crystal  space group  system  theory  EA [eV]  measured
Ga3P2Sb  P3m1  (11-20) surface, 4.0 Å film  hybrid DFT (HSE06)  3.39  -
Cd5STe4  R3m  (11-20) surface, 4.5 Å film  DFT-LDA  3.69  -
ZrHf2S3Se3  -  neutral Zr-on-Hf antisite (next to 2 S and 4 Se) in a sheet, 27-atom supercell  DFT (PBE)  5.09  -
AlInS3(10-10)  P63/mmc  t_film = 13.5 Å  DFT (PBEsol)  4.68  -
baddeleyite-type hafnium(IV) oxide(010)  -  t_film = 10.3 Å  LAK  1.88  HfO2 (phase not stated): electron affinity = 2.7 eV
RbC2N3  Pbcm  (100) surface, 8.6 Å film  PW91  1.75  -
ordered PbS0.5Se0.5(11-20)  R-3m  t_film = 10.8 Å  PBE0@PBE  3.93  -
CoIn2Na3O6(010)  C2/m  t_film = 4.7 Å  DFT (PBEsol)  3.16  -
Al2GeSiO7(010)  Cm  t_film = 7.8 Å  DFT (PBEsol)  4.53  -
chalcopyrite AISe(110)  -  t_film = 12.9 Å  DFT (PBE)  4.71  -
HgGeSe2(100)  Pmn21  t_film = 9.8 Å  PW91  4.99  -
hexagonal-diamond germanium(11-20)  P63/mmc  H-capped slab of thickness 10.0 Å  rSCAN  3.37  -